r2SCAN meta-GGA gives a 2D sheet of ordered InSe₀.₅S₀.₅ (remark: without LO-TO splitting) a maximum zone-center phonon frequency (no LO-TO splitting) of 291 cm^-1. GGA-PBE predicts that ordered HfSn₀.₅Ge₀.₅O₄ [Immm] has a first-shell Sn bond distance (max.) of 2.122 Å. HSE06@PBE gives ordered In₂Si₀.₅Ge₁.₅O₇ [R3̄m] a calculated minimum direct energy gap of 2.762 eV. GGA-PBEsol predicts that ordered In₀.₅Al₀.₅P [P3m1] (biaxially strained by +2% in the (112̄0) plane, cell otherwise fixed) (remark: without LO-TO splitting) has a maximum zone-center phonon frequency (no LO-TO splitting) of 386 cm^-1. GGA-PBEsol gives a 2D sheet of Sb (+1% in-plane biaxial strain) a strain energy per atom of 2.150 meV/atom and an average in-plane stress (tensile positive) of 0.667 N/m. GGA-PBEsol predicts that Ba3ZrHf2O9 [P4/mmm] (-0.5% biaxial strain in the (001) plane) has a strain energy per atom of 1.016 meV/atom and a direction-averaged in-plane stress σip (positive for tension) of -1.985 GPa. GGA-PBEsol gives Ta₅Pt₃Si₈ [Pm] an average DOS within approximately ±0.4 eV of the Fermi level of 0.384 states/eV per atom. GGA-PBE predicts that In3ScO6 [R3] (+3% shear strain between [1-100] and [11-20]) has a mean NN distance of 2.114 Å, a minimum first-shell coordination distance d_min of O of 2.073 Å and a first-shell O bond distance (max.) of 2.310 Å.